Calculated properties

Calculations on Y on Al's site next to Zn on Al's site in wurtzite AlN in P63mc (in its lowest form at each charge) with DFT (r2SCAN) (remark: not checked against measurements) yield a relaxation volume in charge state +1 with the Fermi level at the valence band maximum of 15.5 Å3, a relaxation volume in charge state +1 with the Fermi level at the conduction band minimum of 22.2 Å3, a gradient of formation energy against tensile biaxial strain, (001) plane, charge +1, p-type limit (EF at VBM) of -290 meV/%, a rate of change of the formation energy with uniaxial-stress tensile strain along [100], q = +1, Fermi energy at the valence band edge, lowest value over orientations of -132 meV/% and a maximum strain derivative of the defect formation energy over orientations, uniaxial tension along [100], charge state +1, Fermi level at the VBM of -66 meV/%.
Calculations on the reaction Ga(OCH3)* + F* + Si(CH3)3(OCH3)(g) → Ga(OCH3)2* + SiF(CH3)3(g) at a top Ga atom (originally bonded to 6 F) on GaF3(01-12) surface at a six-coordinate site (cell area 2.01 nm²) with ωB97M-V//r2SCAN+rVV10 (remark: not checked against measurements; a state may be metastable) yield a reaction energy ΔE for taking up the ligand of -0.60 eV.
With optB88-vdW on rev-vdW-DF2 geometries, we obtain for an ordered monolayer of the carboxylic acid C8H8O2 (R-COOH → RCOO* + H*, R = benzyl, H* on a surface anion) on clean rutile SnO2(110) (remark: not checked against measurements; sensitive to the slab's thickness; a small difference, which magnifies errors) an energy change per molecule added on taking the packing density from 2.33 to 3.11 per nm² (negative if energy is released) of -2.4 eV.
With HSE06 on r2SCAN geometries, we obtain for an In atom (bonded to 6 O; 3.12 Å from the defect) at an O vacancy (charge +2; the missing O was bonded to 2 In and 1 Ga; nearest metals In at 2.0 Å, In at 2.3 Å, Ga at 2.5 Å, In at 3.1 Å and In at 3.4 Å) in amorphous In-Ga-Zn oxide (In:Ga:Zn = 2:1:1) (remark: such values missed their lab check, which had only other elements; a learned potential made the glass; includes a lasting rearrangement of the glass) an indium-115 quadrupolar coupling C_Q of -182 MHz.
With r2SCAN+rVV10 on rescaled rev-vdW-DF2 geometries, we obtain for Ru(10-10) with one Ru atom 4.6 Å below the surface replaced by Co (remark: the same calculation in rev-vdW-DF2 missed its lab check on pure metals; its moment differs between functionals, so its structure may too; a lower magnetic state may have been missed) a substitution energy E_sub (Co from FM bulk Co, Ru to bulk Ru) of 0.44 eV.
With hybrid DFT (HSE06), we obtain for a complex of Cl at the C position and vanadium at the Si position in 4H-CSi (4H polytype, charge -1, spin 3/2, on the hexagonal site of C and the hexagonal site of Si, about Cs symmetry, nucleus: Si with 4 C at 1.84 to 1.91 Å, 2.78 Å from the atom with the most spin) a Voronoi spin population of the atom of 0.067 electrons, a PAW-sphere s spin population of the atom of 0.003 electrons, a p contribution to the site's PAW-sphere spin magnetisation of 0.007 electrons and a d-projected spin magnetization within the atom's PAW sphere of 0.013 electrons.
Calculations on the band of the Si-O stretch of O bonded to C and Si (mixed with the symmetric Si-O stretch of O bonded to two Si; O-C stretch of CH3 bonded to O; 2 modes per cell) at the reacting site after the step O-H* + Si(nPr)(OMe)3 → O-Si(OMe)3* + C3H8 on amorphous SiO2 slab bearing 4.1 OH per square nanometer of surface (simulation cell of 1.5 nm²) with r2SCAN+rVV10 (remark: not checked against measurements; one small patch, and a learned potential made the glass; the product may have lower forms) yield an IIR per cell (E ⊥ surface) of 18 km/mol.
With DD-r2SCAN, we obtain for a complex of Ga at the Mg position and a H interstitial defect in MgO (lowest formation energy configuration for each q) (remark: not checked against measurements) a (0/−2) thermodynamic transition level above the valence band edge of 7.72 eV, a pressure coefficient of the (0/-2) charge transition level with respect to the valence band edge of 45 meV/GPa and a d(EC − ET)/dp, 0/-2 level of 20 meV/GPa.
With LAK on r2SCAN geometries, we obtain for a Zn atom (with a share of the trapped electrons; neighbours O at 1.97, 2.09 and 2.22 Å; nearest metal Zn at 2.39 Å; 3.76 Å from the defect) at interstitial H (charge -1; as a hydroxyl; nearest metals Ga at 2.4 Å, Zn at 2.5 Å, Zn at 3.1 Å, Ga at 3.1 Å and Zn at 3.2 Å) in amorphous Ga-Zn oxide (Ga:Zn = 2:1) (remark: such values missed their lab check; a learned potential made the glass; it may ionize in a larger cell; metals trap two of the electrons) a C_Q (e²qQ/h) of ⁶⁷Zn of 22.4 MHz and an EFG asymmetry parameter η of 0.75.
With r2SCAN with a full core hole, we obtain for an O atom (of a hydroxyl; neighbours Zn at 2.05 Å (which has 4 O), Zn at 2.06 Å (4 O), Zn at 2.09 Å (4 O); H at 1.005 Å; 1.0 Å from the defect) at interstitial H (charge +1; as a hydroxyl; nearest metals Zn at 2.3 Å, Zn at 2.4 Å, Zn at 2.8 Å, Zn at 2.9 Å and In at 2.9 Å) in a-In–Ga–Zn–O with cation ratio In:Ga:Zn = 1:3:6 (broadening of 1 eV, energy axis shifted so the ZnO peak matches experiment) (remark: not checked against measurements; a learned potential made the glass) a σ_peak (O K-edge absorption, 1st of 3 peaks) of 1.22 Mb, an O K-edge absorption cross section at the 2nd of 3 peaks of 1.63 Mb and a peak absorption cross section σ_peak at the oxygen K edge (3rd peak out of 3) of 0.45 Mb.
Calculations on gaseous CrO2(OH) (name: hydroxodioxochromium) with binary-encounter-Bethe (BEB) theory on G0W0 levels//ωB97X-D3(BJ) (remark: not checked against measurements) yield an electron-impact ionization rate constant (Maxwellian EEDF, Te = 2 eV) of 8.4e-17 m³/s, an electron-impact ionization rate constant (Maxwellian EEDF, Te = 3 eV) of 9.3e-16 m³/s, an electron-impact ionization rate constant (Maxwellian EEDF, Te = 5 eV) of 7.6e-15 m³/s and an electron-impact ionization rate constant (Maxwellian EEDF, Te = 10 eV) of 4.6e-14 m³/s.
Calculations on an O atom (neighbours Ga at 1.86 Å (which has 4 O), Zn at 1.88 Å (4 O), Zn at 1.98 Å (4 O)) in InGaZnO4 (amorphous, low density, 5.53 g/cm³) (defect-free, melt-quenched sample 5, broadened by 1 eV, energy scale aligned to the experimental peak of ZnO) with r2SCAN with half a core hole (remark: not checked against measurements; a learned potential made the glass) yield a σ_peak (O K-edge absorption, 1st of 3 peaks) of 1.18 Mb, an O K-edge absorption cross section at the 2nd of 3 peaks of 0.86 Mb and a peak absorption cross section σ_peak at the oxygen K edge (3rd peak out of 3) of 0.55 Mb.